{"formula": "the gas-phase ion-pair formation e⁻ + GeO → Ge⁺ + O⁻ + e⁻", "xc": "ωB97M-V//ωB97X-D3(BJ)", "remark": "not checked against measurements; unsure, as CCSD(T) disagrees", "0 K thermochemical limit for the reaction [eV]": 12.81}
{"formula": "the gas-phase dissociative ionization e⁻ + MoBr5 → MoBr4⁺ + Br + 2 e⁻", "xc": "ωB97M-V//ωB97X-D3(BJ)", "remark": "not checked against measurements", "0 K thermochemical limit for the reaction [eV]": 9.60}
{"formula": "dissociation of an isolated MoSF molecule into MoF and S⁻ upon capture of a free electron", "xc": "ωB97M-V//ωB97X-D3(BJ)", "remark": "not checked against measurements", "0 K thermochemical limit for the reaction [eV]": 2.31}
{"formula": "TaHF3 + H⁺ + 2e⁻ channel in the electron ionization of gas-phase TaH2F3", "xc": "PBE0-D3(BJ)//ωB97X-D3(BJ)", "remark": "not checked against measurements", "0 K thermochemical limit for the reaction [eV]": 16.36}
{"formula": "gas-phase ion-pair formation e⁻ + ZnCl2(NCMe) → ZnCl(NCMe)⁺ + Cl⁻ + e⁻", "case": "NCMe: acetonitrile", "xc": "r²SCAN-D4//ωB97X-D3(BJ)", "remark": "not checked against measurements", "0 K thermochemical limit for the reaction [eV]": 6.85}
{"formula": "the gas-phase dissociative electron attachment e⁻ + Nb(NMe2)3 → Nb(NMe2)2⁻ + NMe2", "xc": "PBE0-D3(BJ)//ωB97X-D3(BJ)", "remark": "not checked against measurements", "0 K thermochemical limit for the reaction [eV]": 3.10}
{"formula": "dissociative (e,2e) reaction of gas-phase SnI3 leading to atomic I and rearranged SnI2⁺", "xc": "r²SCAN-D4//ωB97X-D3(BJ)", "remark": "not checked against measurements", "0 K thermochemical limit for the reaction [eV]": 9.83}
{"formula": "dissociative electron capture by Cr(PF3)3 in the gas phase giving Cr(PF3)2 + PF3⁻", "xc": "PBE0-D3(BJ)//ωB97X-D3(BJ)", "remark": "not checked against measurements; a ground state's spin is unsure", "0 K thermochemical limit for the reaction [eV]": 1.38}
{"formula": "gas-phase dissociative electron attachment e⁻ + tBuNH2 → NHtBu⁻ + H", "case": "parent molecule: tert-butylamine", "xc": "ωB97M-V//ωB97X-D3(BJ)", "remark": "not checked against measurements", "0 K thermochemical limit for the reaction [eV]": 3.52}
{"formula": "gas-phase dissociative electron attachment e⁻ + GePhCl3 → GeCl3⁻ + Ph", "xc": "B2GP-PLYP-D3(BJ)//ωB97X-D3(BJ)", "remark": "not checked against measurements", "0 K thermochemical limit for the reaction [eV]": 0.05}
{"formula": "gas-phase dissociative electron attachment e⁻ + AsMe → As + CH3⁻", "xc": "ωB97M-V//ωB97X-D3(BJ)", "remark": "not checked against measurements", "0 K thermochemical limit for the reaction [eV]": 2.35}
{"formula": "gas-phase ion-pair formation e⁻ + MnMe(CO)3 → Mn(CO)3⁺ + CH3⁻ + e⁻", "xc": "r²SCAN-D4//ωB97X-D3(BJ)", "remark": "not checked against measurements; a ground state's spin is unsure", "0 K thermochemical limit for the reaction [eV]": 9.57}
{"formula": "the gas-phase dissociative ionization e⁻ + AlCl(NHMe) → AlCl + NHMe⁺ (rearranged) + 2 e⁻", "xc": "B2GP-PLYP-D3(BJ)//ωB97X-D3(BJ)", "remark": "not checked against measurements", "0 K thermochemical limit for the reaction [eV]": 8.17}
{"formula": "the gas-phase dissociative ionization e⁻ + Mo(C2H4)(CO) → Mo(CO) + C2H4⁺ + 2 e⁻", "xc": "r²SCAN-D4//ωB97X-D3(BJ)", "remark": "not checked against measurements; a ground state's spin is unsure", "0 K thermochemical limit for the reaction [eV]": 11.87}
{"formula": "electron-attachment-induced fragmentation of vapor-phase RuFCl3 into RuCl3⁻ and neutral F", "xc": "r²SCAN-D4//ωB97X-D3(BJ)", "remark": "not checked against measurements; a ground state's spin is unsure", "0 K thermochemical limit for the reaction [eV]": -0.01}
{"formula": "breakup of a free Zn(O2CH) molecule into atomic zinc and O2CH⁻ on electron capture", "xc": "r²SCAN-D4//ωB97X-D3(BJ)", "remark": "not checked against measurements", "0 K thermochemical limit for the reaction [eV]": -1.10}
{"formula": "gas-phase dissociative ionization e⁻ + MoCl4(NCMe)2 → MoCl4(NCMe)⁺ + MeCN + 2 e⁻", "case": "NCMe: acetonitrile", "xc": "ωB97M-V//ωB97X-D3(BJ)", "remark": "not checked against measurements", "0 K thermochemical limit for the reaction [eV]": 8.74}
{"formula": "gas-phase dissociative electron attachment e⁻ + C6H5F → C6H4F (SMILES Fc1[c]cccc1) + H⁻", "case": "parent molecule: fluorobenzene", "xc": "PBE0-D3(BJ)//ωB97X-D3(BJ)", "remark": "not checked against measurements", "0 K thermochemical limit for the reaction [eV]": 4.18}
{"formula": "the gas-phase dissociative ionization e⁻ + Sn(CH2SiMe3)Cl3 → Sn(CH2SiMe3)Cl2⁺ + Cl + 2 e⁻", "xc": "B2GP-PLYP-D3(BJ)//ωB97X-D3(BJ)", "remark": "not checked against measurements", "0 K thermochemical limit for the reaction [eV]": 11.03}
{"formula": "the gas-phase dissociative electron attachment e⁻ + TiF3(NH3) → TiF3⁻ + NH3", "xc": "PBE0-D3(BJ)//ωB97X-D3(BJ)", "remark": "not checked against measurements", "0 K thermochemical limit for the reaction [eV]": 0.10}
{"formula": "gas-phase dissociative ionization e⁻ + BuPO3H2 → CH3CH2CH2CH2P(O)OH⁺ + OH + 2 e⁻", "case": "parent molecule: butylphosphonic acid", "xc": "B2GP-PLYP-D3(BJ)//ωB97X-D3(BJ)", "remark": "not checked against measurements", "0 K thermochemical limit for the reaction [eV]": 12.12}
{"formula": "gas-phase ion-pair formation e⁻ + HfCpF → HfCp⁺ + F⁻ + e⁻", "xc": "PBE0-D3(BJ)//ωB97X-D3(BJ)", "remark": "not checked against measurements; a ground state's spin is unsure", "0 K thermochemical limit for the reaction [eV]": 9.51}
{"formula": "gas-phase dissociative electron attachment e⁻ + phenol → OPh + H⁻", "xc": "ωB97M-V//ωB97X-D3(BJ)", "remark": "not checked against measurements", "0 K thermochemical limit for the reaction [eV]": 2.90}
{"formula": "dissociative electron capture by GaF(NH2) in the gas phase giving GaF + NH2⁻", "xc": "PBE0-D3(BJ)//ωB97X-D3(BJ)", "remark": "not checked against measurements", "0 K thermochemical limit for the reaction [eV]": 0.68}